Computed values

PBEsol predicts that the (100) surface of Ti2Cu3Al (Cmmm, No. 65) (film 6.2 angstroms in thickness) has a density of states within about 0.2 eV of the Fermi level of 0.975 states/eV per atom, a spin polarisation near the Fermi level of 22.04 % and a largest spin moment on one atom of 0.640 μB.

mBEEF gives the (100) surface of Mg4CuZn (I422, No. 97) (film 16.4 angstroms in thickness) (remark: doubtful) a density of states within about 0.2 eV of the Fermi level of 0.411 states/eV per atom.

HSE06 gives the (110) surface of TiW3 (Fm-3m, No. 225) (film 8.9 angstroms in thickness) a density of states within about 0.2 eV of the Fermi level of 0.704 states/eV per atom.

r²SCAN gives the (100) surface of LaRu2SiAs (I4mm, No. 107) (film 8.4 angstroms in thickness) a density of states within about 0.2 eV of the Fermi level of 0.457 states/eV per atom.

HSE06 gives the (110) surface of Ta2WAl (P4/mmm) (9.4 Å film) a density of states within about 0.2 eV of the Fermi level of 0.568 states/eV per atom.

HSE06 predicts that W3Si4 (I4/mmm, No. 139) has a density of states within about 0.2 eV of the Fermi level of 0.145 states/eV per atom.

r²SCAN+rVV10 gives the (101) surface of Y5Ag (P4/mmm, No. 123) (film 13.6 angstroms in thickness) a density of states within about 0.2 eV of the Fermi level of 1.522 states/eV per atom.

PBEsol gives a (0001) film of iron (thickness ~8 Å, Ni replacing the outermost Fe atoms) a density of states within about 0.2 eV of the Fermi level of 0.933 states/eV per atom and a spin polarisation near the Fermi level of -1.57 %.

SG4 predicts that the (11-20) surface of LaNbSi3 (P6_3/mmc, No. 194) (film 12.4 angstroms in thickness) has a density of states within about 0.2 eV of the Fermi level of 0.671 states/eV per atom.

PBEsol predicts that the (10-11) surface of Co3Cu2 (R-3m, No. 166) (film 4.3 angstroms in thickness) has a density of states within about 0.2 eV of the Fermi level of 0.934 states/eV per atom, a spin polarisation near the Fermi level of -67.68 % and a largest spin moment on one atom of 1.806 μB.

vdW-DF3-opt1 gives the (100) surface of Pt4ZnAl3 (I4/mmm, No. 139) (film 10.0 angstroms in thickness) (remark: doubtful) a density of states within about 0.2 eV of the Fermi level of 0.371 states/eV per atom.

r²SCAN gives the (110) surface of CoPdZn2 (P4/mmm) (6.2 Å film) a density of states within about 0.2 eV of the Fermi level of 0.433 states/eV per atom, a spin polarisation near the Fermi level of -5.48 % and a largest spin moment on one atom of 1.620 μB.